| Compound | Space group | Functional | Remark | E_mix (ref. ScNi₄Au and ScPt₄Au, both F4̄3m) [meV per atom] |
|---|---|---|---|---|
| orthorhombic ScNi₂Pt₂Au | Imm2 | r²SCAN+rVV10 | doubtful: the cell and its end members may not have kept one structure | -73.53 |